DFT results

NiRe2O8 [P-3m1] by HSE06 hybrid DFT (remark: doubtful: the run may have ended in a false, metastable or unconverged electronic or spin state) => computed VBM–CBM gap 4.9 eV
Ta4Mo2RuCo [R-3m] by r2SCAN+rVV10 => electronic density of states near the Fermi level (within about 0.4 eV) 0.401 states/eV per atom, degree of spin polarisation around EF 27.62 %, maximum site-projected spin moment 1.514 Bohr magnetons
YRh4Si2 [P4_2/mnm], Sb substituting for Si, on 1 of 8 sublattice sites by HSE06 hybrid DFT => ΔE_sub 1.2 eV
AgAl5 [P4/mmm] by OFR2 => electronic density of states near the Fermi level (within about 0.4 eV) 0.371 states/eV per atom